First-principles data

Within transition-state theory with Eckart tunneling on r2SCAN-D4//ωB97X-D3(BJ), the gas-phase reaction RuCp2 + Si(OH)(OSiH3)3 → RuCp(OH) + Si(OSiH3)3(cyclo[CHCHCHCHCH]) (second reactant: a molecular model of a lone silanol; surface modeled: silica) (remark: not checked against measurements; another of the model's groups binds in the highest saddle, which may lie too low) is found to have a log10 of the bimolecular rate constant in cm³/(molecule·s) at 100 °C (high-pressure limit) of -56.0, a log10 of the bimolecular rate constant in cm³/(molecule·s) at 200 °C (high-pressure limit) of -46.2, a log10 of the bimolecular rate constant in cm³/(molecule·s) at 300 °C (high-pressure limit) of -40.8 and a log10 of the bimolecular rate constant in cm³/(molecule·s) at 400 °C (high-pressure limit) of -37.2.
Within DFT-HSE06, a Li–vacancy defect pair (Li<sub>Ga</sub>–Vac<sub>O</sub>) in beta-Ga<sub>2</sub>O<sub>3</sub> [C2/m] (CN(Ga site) = 4 O at 1.84 Å on average, CN(O site) = 3 Ga at 1.91 Å on average, total moment 1 μ_B in the +1 charge state and 0 μ_B in the 0 charge state) (remark: such values missed their lab check) is found to have a luminescence band width at 0 K for capture of an electron by the defect with charge +1 of 0.61 eV.
Within r2SCAN+rVV10, one Xe atom in standard-density a-SiO<sub>2</sub> network prepared by the bond-switch technique (at one cell's bottleneck, in a ring of 7 Si and 7 O atoms, centred 2.19 Å from the nearest atom of the undisturbed glass, closest contact Xe to O 2.77 Å, at the transition state) (remark: the glass is a bond-switching model) is found to have a Xe Bader charge of 0.08 e, a largest shift in position of a host atom of 0.60 Å and a strain energy of the glass network of 1.20 eV.
substitutional Ti on the Si sublattice at the Σ5 (310)/[001] STGB in fluorite NiSi<sub>2</sub> (ground-state solute position, one solute per 0.92 nm² of boundary) was studied in DFT-r2SCAN, where its shortest Ti–Si interatomic distance involving the solute equals 2.44 Å, its shortest Ti–Ni interatomic distance involving the solute equals 2.64 Å, its Bader partial charge of the Ti impurity atom equals 1.30 e and its Ti solute Voronoi volume equals 13.1 Å3.
Within DD-r2SCAN, Al on the Sn site (Al<sub>Sn</sub>) in tetragonal rutile SnO<sub>2</sub> (spin state with total moment 1 μB for defect charge 0 and 0 μB for defect charge -1) (remark: such values missed their lab check) is found to have a Franck–Condon relaxation energy in charge state 0 after a vertical transition from charge state -1 of 1.07 eV, a dimensionless Huang–Rhys coupling constant S for the defect relaxing in charge state 0 from its charge -1 geometry of 29, an accepting-mode phonon energy ħΩ for charge state 0, along the 0/-1 configuration coordinate of 31 meV, a Franck–Condon relaxation energy in charge state -1 after a vertical transition from charge state 0 of 1.39 eV, a dimensionless Huang–Rhys coupling constant S for the defect relaxing in charge state -1 from its charge 0 geometry of 35 and an accepting-mode phonon energy ħΩ for charge state -1, along the 0/-1 configuration coordinate of 35 meV.
F on the O site (F<sub>O</sub>) in wurtzite BeO [P6<sub>3</sub>mc] (charge -1, atom: F with 3 Be at 1.49 to 1.77 Å, part of the defect) was studied in HSE06 ΔSCF on r2SCAN geometries (remark: such values missed their lab check, which had only other elements), where its F 1s core-level shift with respect to F_O in the +1 charge state equals -3.35 eV.
Within LAK on r2SCAN geometries, MgZnO<sub>2</sub> (Pmc2₁) with 6.25% Sb substitution for Zn (1.3×10²¹ cm⁻³) (long-range-ordered alloy, q = 0 dopant with periodic images, r2SCAN lattice of the undoped host, site point group m, no SOC) (remark: not checked against measurements; another form is close in energy, and other methods may prefer it) is found to have an E<sub>F</sub> − E<sub>C</sub> (undoped host with the same number of electrons in jellium) of 1.086 eV.
the bond-breaking step MoF<sub>5</sub>* → MoF<sub>4</sub>* + F* on oxygen-precovered molybdenum (110), 10.7 O nm⁻² (slab area 1.12 × 10⁻¹⁴ cm² per cell) was studied in harmonic transition-state theory on r2SCAN+rVV10//rev-vdW-DF2 (remark: the same calculation in rev-vdW-DF2 missed its lab check on clean surfaces' barriers; the layer rearranges into a higher form than its reference, and a lower one may exist; an adsorbed state may be short-lived; it may split as it lands; the layer has a lower arrangement that the search missed; the barrier may be too high, as the path starts above the reactants' lowest state; may be too fast, as any rise to the separated fragments isn't counted), where its log10 of the forward rate constant in s⁻¹ at 200 °C equals 0.7, its log10 of the forward rate constant in s⁻¹ at 300 °C equals 2.7 and its log10 of the forward rate constant in s⁻¹ at 400 °C equals 4.2.
Within RPBE-D3//r2SCAN+rVV10, BCl3 adsorbed on Ge(111), with one H on each top Ge atom (coverage 0.80 per nm², intact) (remark: not checked against measurements) is found to have an E<sub>ad</sub> (negative values indicate attraction to the surface) of -0.25 eV.
An O atom (bonded to 2 Ga and 1 Zn at 1.87 to 2.11 Å) in amorphous gallium zinc oxide with an atomic Ga:Zn ratio of 1:2 (defect-free, melt-quenched sample 4) was studied in LAK on r2SCAN geometries (remark: such values missed their lab check; a learned potential made the glass), where its C_Q (e²qQ/h) of ¹⁷O equals 4.63 MHz.
A Ga atom (bonded to 4 O; 1.93 Å from the defect) at an O vacancy (charge +2; the missing O was bonded to 1 In, 2 Ga and 1 Zn; nearest metals Ga at 1.9 Å, Zn at 2.2 Å, In at 2.3 Å, Ga at 2.4 Å and Ga at 3.5 Å) in a-InGaZnO (In:Ga:Zn = 1:4:1) was studied in HSE06 on r2SCAN geometries (remark: such values missed their lab check; a learned potential made the glass; includes a lasting rearrangement of the glass), where its C_Q(⁷¹Ga) equals -17.1 MHz.
Ru(cod)(CO)3 adsorbed on Ru(0001) precovered with 7.5 NH per nm² (1.59 nm² cell, cod: 1,5-cyclooctadiene) was studied in r2SCAN+rVV10//rev-vdW-DF2 (remark: the same calculation in rev-vdW-DF2 missed its lab check on clean surfaces; it may split as it lands; the layer has a lower arrangement that the search missed), where its adsorption energy, with more negative values meaning stronger binding equals -3.90 eV.
InAlP2 (P-4m2) with C on 6.25% of the P sites (1.4×10²¹ cm⁻³) (ordered alloy, periodic array of neutral dopants, at the undoped r2SCAN lattice, no spin-orbit coupling) was studied in HSE06 on r2SCAN geometries (remark: not checked against measurements), where its ε<sub>v</sub> − ε<sub>F</sub> equals 0.309 eV and its conduction band edge energy measured from the Fermi level equals 2.514 eV.
Within scalar-relativistic MP2, an isolated pair of neutral Hf and Hg atoms (lowest electronic state found, relative to the separate atoms) (remark: not checked against measurements; lacks spin-orbit coupling, which matters here) is found to have an interaction potential at an internuclear distance of 1.1 Å of 196.7 eV, an interaction potential at an internuclear distance of 1.2 Å of 126.2 eV, an interaction potential at an internuclear distance of 1.3 Å of 82.27 eV, an interaction potential at an internuclear distance of 1.4 Å of 54.29 eV, an interaction potential at an internuclear distance of 1.5 Å of 36.20 eV and an interaction potential at an internuclear distance of 1.6 Å of 24.35 eV.
Within r2SCAN ΔSCF on r2SCAN+rVV10 geometries, a surface Ga atom (bonded to 3 N, and to O of the adsorbate; level with the adsorbate-free surface's top heavy atom) beside intact adsorbed iPrOH on clean GaN(10-10) surface (coverage 1.01 × 10¹⁴ cm⁻²) (remark: its lab check passed, but had no case like this; its calibration, in a metal, may not carry over; at best metastable, as a reacted form is lower) is found to have a Ga 2p3/2 binding energy (referenced to the vacuum level of the adsorbate-free surface, calibrated to one measured line) of 1121.88 eV.
Within LAK on r2SCAN geometries, an O atom (bonded to 3 In; 3.38 Å from the defect) at an O vacancy holding two H (charge +2; as one H on metal and a hydroxyl; the missing O was bonded to 2 In and 2 Ga; nearest metals Ga at 1.8 Å, In at 2.4 Å, Ga at 2.4 Å, In at 2.4 Å and Ga at 3.4 Å) in amorphous indium gallium oxide with an atomic In:Ga ratio of 3:1 (remark: such values missed their lab check; a learned potential made the glass) is found to have a C_Q (e²qQ/h) of ¹⁷O of 4.35 MHz.
gaseous Ni(CO)(PF3) (name: carbonyl(trifluorophosphine)nickel) was studied in binary-encounter-Bethe (BEB) theory on G0W0 levels//ωB97X-D3(BJ) (remark: not checked against measurements), where its total ionization cross section at an incident electron energy of 50 eV equals 11.4 Å², its total ionization cross section at an incident electron energy of 70 eV equals 13.0 Å², its total ionization cross section at an incident electron energy of 100 eV equals 13.8 Å², its total ionization cross section at an incident electron energy of 200 eV equals 12.7 Å², its total ionization cross section at an incident electron energy of 500 eV equals 8.57 Å² and its total ionization cross section at an incident electron energy of 1000 eV equals 5.54 Å².
Within LAK on r2SCAN geometries, an O atom (bonded to 3 In and 1 Zn; 3.25 Å from the defect) at an O vacancy holding one H (charge +1; as H on metal; the missing O was bonded to 3 In and 1 Zn; nearest metals In at 2.2 Å, In at 2.3 Å, Zn at 2.7 Å, In at 2.7 Å and Zn at 3.6 Å) in a-InGaZnO (In:Ga:Zn = 10:1:1) (remark: such values missed their lab check; a learned potential made the glass) is found to have a C_Q (e²qQ/h) of ¹⁷O of 3.07 MHz.
An Y–Y defect pair (Y<sub>Al</sub>–Y<sub>Al</sub>) in corundum (Al<sub>2</sub>O<sub>3</sub>) (charge -1, spin 1/2, about C1 symmetry, nucleus: O with 4 Al at 1.91 to 2.06 Å, 3.05 Å from the atom with the most spin) was studied in r2SCAN on HSE06 geometries, where its ¹⁷O quadrupole coupling constant equals 1.37 MHz and its Voronoi spin population of the atom equals 0.017 electrons.
The ligand transfer F* + TiCl4 → Cl* + TiFCl3, which hands Cl to a top Sn atom (originally bonded to 6 F; already with 2 Cl in place of as many F) on SnF<sub>4</sub> surface with (001) orientation (periodic surface cell, 1.65 nm² in area) was studied in transition-state theory on r2SCAN+rVV10 (remark: this method missed its lab check on barriers; a higher saddle may lie on the way; a lower path may exist), where its log10 of the rate in s⁻¹ at which a free site reacts over the barrier with the gas at 1 Torr, 150 °C equals -6.7, its log10 of the rate in s⁻¹ at which a free site reacts over the barrier with the gas at 1 Torr, 250 °C equals -5.5, its log10 of the rate in s⁻¹ at which a free site reacts over the barrier with the gas at 1 Torr, 350 °C equals -4.7, its log10 of the rate constant (s⁻¹) from the adsorbed state at 150 °C equals 0.4, its log10 of the rate constant (s⁻¹) from the adsorbed state at 250 °C equals 2.4 and its log10 of the rate constant (s⁻¹) from the adsorbed state at 350 °C equals 3.8.
The reaction Sr-O + HCl → Sr-Cl + H-O of one molecule with one Sr-O bond in vitreous SrTiO<sub>3</sub> (at one typical 2.59 Å bond of the attacked SrO7 unit, leaving-group O attached to 1 Ti and 3 Sr, its other bonds at 89°, 97° and 110° to this one) was studied in r2SCAN+rVV10 (remark: a learned potential made the glass), where its theoretical E<sub>g</sub> (Γ point, unreacted cell without the molecule) equals 3.48 eV.
Within rev-vdW-DF2, Si-terminated Mo<sub>3</sub>Si(110) with 14.8 Si per nm² preadsorbed plus adsorbed atomic F (slab area 1.35 × 10⁻¹⁴ cm² per cell) (remark: this method missed its lab check on clean surfaces; the surface itself rearranges; the layer rearranges into a higher form than its reference, and a lower one may exist; an adsorbed state may be short-lived; the layer has a lower arrangement that the search missed) is found to have an adsorption energy, with more negative values meaning stronger binding of -5.22 eV and a change in E<sub>ads</sub> with respect to the pristine surface (positive = less strongly bound) of -0.13 eV.
the gas-phase dissociative ionization e⁻ + TePh2 → TePh + Ph⁺ + 2 e⁻ was studied in ωB97M-V//ωB97X-D3(BJ) (remark: not checked against measurements), where its 0 K thermochemical limit for the reaction equals 10.73 eV.
Within rev-vdW-DF2//r2SCAN+rVV10, the etch step (*Si)2(*SiH)Si(OH) + HF(g) + HF(g) → (*Si)2(*SiH)SiF + HF(g) + H2O(g) (HF replacing OH, with a second HF as the proton's relay) on silicon (100)-(2×1) whose dimers each hold one OH and one hydrogen, with all OH on the same side of the row (periodic surface cell, 1.18 nm² in area) (remark: not checked against measurements; the surface is metastable, as it has a lower form) is found to have a ΔE<sub>co</sub>-ads of the two molecules prior to reaction (negative means binding) of -1.41 eV.
A Na–Li defect pair (Na<sub>Zn</sub>–Li<sub>i</sub>) in ZnO (charge 0, atom: Li with 3 O at 1.87 to 1.94 Å, 1 Na at 2.41 Å and 5 Zn at 2.43 to 2.52 Å, part of the defect) was studied in r2SCAN ΔSCF (remark: such values missed their lab check, which had only other elements), where its Li 1s core-level shift with respect to Li_Zn in the -1 charge state equals 2.02 eV, its Li 1s initial-state CLS vs. Li_Zn (q = -1) equals 2.42 eV and its final-state component of the Li 1s CLS (vs. Li_Zn with q = -1) equals -0.40 eV.
An ordered monolayer of the phosphonic acid C12H27O3P (R-PO(OH)2 → RPO3H* + H*, R = dodecyl, H* on a surface anion) on rutile GeO<sub>2</sub>, clean (110) surface (3.74 molecules per square nanometre, with 2 in the computational cell) was studied in rev-vdW-DF2 (remark: sensitive to the slab's thickness), where its tail gauche bond count equals 0 per cell, its mean count of surface attachment bonds equals 1.5 per molecule and its average O–Ge bond length (molecule–surface) equals 1.98 Å.
the reaction of the F⁻ anion with WO<sub>2</sub>(OH)–OWO<sub>2</sub>OH (model compound for WO<sub>3</sub>) that cleaves the W–O linkage in water (microsolvated by 4 extra waters, 1 mol/L etchant, metal binds the entering ligand first) was studied in ωB97M-V/SMD//B3LYP-D4 (remark: this method missed its lab check; includes the metal's uptake of water; the metal may hold too few waters; forms with a further bridge, which can be much lower, were left out), where its electronic energy of the product complex relative to the isolated reactants equals -149.4 kJ mol⁻¹.
Within HSE06 ΔSCF on r2SCAN geometries, a Zn atom (neighbours O at 1.97, 2.00, 2.08, 2.12 and 2.19 Å; nearest metal Zn at 2.91 Å) in amorphous indium zinc oxide with an atomic In:Zn ratio of 2:1 (defect-free, melt-quenched sample 5) (remark: not checked against measurements; a learned potential made the glass) is found to have a Zn 2p core-level binding energy shift relative to the Zn average in the defect-free film of 0.15 eV.
Al(CH<sub>3</sub>)<sub>3</sub>_ads → Al(CH<sub>3</sub>)<sub>2</sub>_ads + CH<sub>3</sub>_ads on the Al/Rh-terminated (110) face of RhAl (areal density of preadsorbed Rh = 15.8 nm⁻²) (slab area 1.01 × 10⁻¹⁴ cm² per cell) was studied in optB88-vdW//rev-vdW-DF2 (remark: this method puts whole depositions too far uphill; a bond is so stretched that an adsorbate may be little more than its pieces; an adsorbed state may be short-lived; it may split as it lands), where its reaction energy relative to isolated adsorbed species, without coadsorbate interactions equals 0.02 eV.
an O vacancy near the interface of orthorhombic HfO2(100) on amorphous SiO2 (0.6 Å into the amorphous SiO2 from interface 1, at a site bonded to 1 Hf + 1 Si) was studied in DFT-HSE06 (remark: one site in one model; a metastable level; this method missed its lab check; includes rebonding), where its vertical +1 → 0 transition level above the valence band maximum of orthorhombic HfO<sub>2</sub> equals 5.28 eV, its relaxation energy after the vertical transition from charge +1 to 0 equals 2.51 eV, its vertical 0 → +1 transition level above the valence band maximum of orthorhombic HfO<sub>2</sub> equals 0.33 eV, its relaxation energy after the vertical transition from charge 0 to +1 equals 2.43 eV and its offset ΔQ of the potential energy minima in the configuration coordinate diagram, +1/0 equals 13.4 amu^½ Å.
an excess carbon atom in a-Ru<sub>80</sub>P<sub>20</sub> (one cell, lowest-energy site, Ru neighbor distances 1.94, 1.98, 2.05, 2.10, 2.15, 2.37 Å, no zero-point correction) was studied in RPBE on rescaled r2SCAN geometries (remark: not checked against measurements; a learned potential made the glass), where its dissolution energy at the most stable site, per atom, with diamond as reference equals 0.60 eV.
Within r2SCAN on r2SCAN+rVV10 geometries, a Cl atom (bonded to 3 Rh of the surface) of the adsorbed product of the step WCl5 → WCl4* + Cl* on bare Rh(111) (coverage 1.01 per nm²) (remark: the product may have lower forms) is found to have a ground-state partial charge on Cl from Bader analysis of -0.40 e, a QTAIM charge of Cl in the presence of the core hole, including the hole's charge of 0.00 e and an adsorbate Bader electron gain in the core-hole state (overstates charge transfer) of 0.68.